DFT results

- HfV2C2 in R-3m: HSEsol (remark: without LO-TO splitting) highest phonon wavenumber at q = 0 (without LO–TO splitting) 669 1/cm